DFT results

* ZrTiSe4 [P2/m, #10], ruthenium atom occupying a titanium lattice site, 1 in 4: PET-OMat-S (machine-learned potential) (remark: doubtful: it includes the strain energy of another functional's geometry) substitution energy 2.83 eV
* WMoS3Se [P-3m1, #164], arsenic atom occupying a selenium lattice site, 1 in 6: HSE06+D3(BJ) (remark: doubtful: it includes the strain energy of another functional's geometry) substitution energy 1.66 eV
* CoPt2Cu [R3m], (11-20) surface, 5.3 Å film: DFT-PBEsol mean density of states in a window of roughly ±0.2 eV centred on E_F 0.989 states/eV per atom, spin polarization around the Fermi energy -40.04 %, maximum local spin moment 2.027 μ_B
* WSnS2Te2 [P1], Se substituting for S (site 1 of 4), 1 in 8: rVV10 substitution energy 0.45 eV
* H-phase Ti2AlN: PBEsol+DMFT theoretical band gap 0.00 eV [measured: band gap = 0 eV (MAX phase, a metal, no gap)]
* Ge5Te6 [C2/m], neutral H interstitial, 33-atom cell: TM mean density of states in a window of roughly ±0.4 eV centred on E_F 0.416 states/eV per atom
* (101)-oriented Mg5Pt3 surface [I4/mcm, #140], 4.7 Å film: N12 work function 3.47 eV
* 3C-SiC [F-43m, #216], cadmium atom occupying a silicon lattice site, 1 in 27: OFR2 (remark: doubtful: the moment doesn't fit the electron count, so bands are partly filled on this k-mesh) theoretical largest spacing between adjacent energy levels near the Fermi level 0.637 eV, theoretical occupied-unoccupied gap 0.000 eV [measured: undoped SiC (3C, F-43m): band gap = 2.23 eV (298 K, indirect)]
* (100)-oriented CsCo3O6 surface [C2/m, #12], 9.4 Å film: DFT-PBEsol total magnetic moment per atom 0.20 Bohr magnetons per atom
* A15 Nb3Ge, vanadium atom occupying a germanium lattice site, 1 in 8: DFT-HSE06 (remark: doubtful: it includes the strain energy of another functional's geometry) substitution energy 0.85 eV
* LaSb2 [P4/nmm, #129]: PET-MAD-S 1.6 (machine-learned potential) volume 30.6 Å3/atom
* (11-20)-oriented La2AuZnSi2 surface [P-6m2, #187], 6.4 Å film: DFT-HSE06 mean density of states in a window of roughly ±0.2 eV centred on E_F 0.402 states/eV per atom
* PdSn, (110)-oriented film, about 10 Å thick, with Pb for the outermost Sn: DFT-PBEsol work function 4.25 eV
* La2PdCu [Amm2], (010) surface, 3.9 Å film: DFT-r2SCAN average nearest-neighbor distance 2.847 Å, slab thickness d between the centres of the outermost atoms 2.753 Å, min. internuclear distance 2.771 Å
* Al3GaTi2O10 [Cm, #8]: DFT-r2SCAN volume 10.4 Å3/atom
* HfRh2Zn [P4/mmm, #123], neutral zinc vacancy defect, 32-atom cell: DFT-PBEsol mean density of states in a window of roughly ±0.4 eV centred on E_F 0.203 states/eV per atom
* InS [R-3m, #166], atomically thin sheet, 3 layers: DFT (LDA) hole conductivity effective mass (directional harmonic mean) 4.491 m_0
* MgHf2S4 [C2/m, #12]: DFT-PBEsol lowest zone-center optical phonon frequency (negative if imaginary) 98.27 1/cm
* (010)-oriented La2YRhPd2Sn3 surface [Amm2, #38], 19.6 Å film: DFT-PBEsol mean density of states in a window of roughly ±0.2 eV centred on E_F 0.544 states/eV per atom
* HfZrCS [P-3m1, #164], neutral carbon vacancy defect (next to 6 Hf), 32-atom cell, from the pure elements: PET-MAD-S 1.6 (machine-learned potential) formation enthalpy 3.15 eV
* Ag3MnF7, (010)-oriented film, about 11 Å thick (on the ordered crystal's own axes): DFT-PBEsol total magnetic moment per atom 0.27 Bohr magnetons per atom
* CaThBr6 [Pmma, #51]: SevenNet-0+D3(BJ) (machine-learned potential) arithmetic mean of the Voigt and Reuss shear moduli 10.64 GPa, E_Hill 28.09 GPa, ν_VRH 0.320
* HfZr2N [R-3m, #166], oxygen atom occupying a nitrogen lattice site, 1 in 7: DFT-r2SCAN mean density of states in a window of roughly ±0.4 eV centred on E_F 0.862 states/eV per atom
* InAu3 [Fm-3m, #225]: OFR2 E_form -0.10 eV atom⁻¹
* (101)-oriented BaMgBiH surface [P4/nmm, #129], 8.4 Å film: HSEsol (remark: doubtful: it includes the strain energy of another functional's geometry) surface energy γ 0.60 J m⁻²
* BaAgGa3 [I4mm, #107], neutral barium vacancy defect, 25-atom cell: rev-vdW-DF2 mean density of states in a window of roughly ±0.4 eV centred on E_F 0.457 states/eV per atom
* Zr2NiAu3Al2 [P3m1, #156], titanium atom occupying a zirconium lattice site (next to 6 Al, 7 Au and 1 Ni), 12.5% Ti: DFT (LDA) mean density of states in a window of roughly ±0.4 eV centred on E_F 0.511 states/eV per atom
* (110)-oriented BaYNO surface [Pca21, #29], 10.9 Å film: r2SCAN+rVV10 theoretical smallest valence-to-conduction band gap at the same k-point 1.170 eV
* GaAlO3 [Cm, #8], neutral antisite gallium on the aluminum sublattice (site 1 of 3), 30-atom cell: DFT-HSE06 mean outward NN displacement Δr around the defect 0.052 Å, largest host-atom relaxation distance 0.059 Å
* 1T-TiS2, rhenium atom occupying a titanium lattice site, 1 in 9: rVV10 mean density of states in a window of roughly ±0.4 eV centred on E_F 0.389 states/eV per atom
* Sr2MgPoO6 [C2/m, #12], neutral antisite polonium on the strontium sublattice, 30-atom cell: DD-RSH-CAM (remark: doubtful) theoretical largest spacing between adjacent energy levels near the Fermi level 2.604 eV
* PtAl4Ga [P4/mmm, #123]: r2SCAN-L volume 17.6 Å3/atom